Calculated properties

a-InGaZnO₄ model prepared by cooling at 270 K/ps, Ga atom (bonded to 4 O; 3.45 Å from the defect) at an O vacancy (charge 0; the missing O was bonded to 1 In, 1 Ga and 2 Zn; nearest metals In at 1.6 Å, Zn at 1.8 Å, Ga at 2.3 Å, Zn at 2.8 Å and Ga at 3.4 Å) / DFT (r2SCAN) (remark: such values missed their lab check; a learned potential made the glass) / ⁷¹Ga NMR quadrupolar coupling parameter C_Q 13.7 MHz / electric field gradient asymmetry parameter 0.46
amorphous SiO2 with 4.1 OH per nm², reaction O-H* + Hf(NMe2)4 → O-Hf(NMe2)3* + HNMe2 (Hf(NMe2)4 = tetrakis(dimethylamido)hafnium) at a full inhibitor layer of butyl(dimethylamino)dimethylsilane (bound by SiMe2(nBu)(NMe2) + H* → SiC6H15* + C2H7N; 2.1 per nm²), less one molecule per cell,, 1.45 nm² cell / HSE06-D3(BJ)//r2SCAN+rVV10 (remark: not checked against measurements; from a constrained structure, not a true saddle; one patch of a glass that a learned potential made; the slab has a lower form) / ΔETS (vs. separated reactants) -1.02 eV / activation barrier from the adsorbed state 0.18 eV
c-[C(CHC)CH(O)CHCCHCH]* + O* → c-[C(CHC)CH(O)CHCCCH]* + OH* on Ru(10-11) / optB88-vdW//rev-vdW-DF2 (remark: not checked against measurements) / energy change of the surface reaction, each species adsorbed on its own 0.61 eV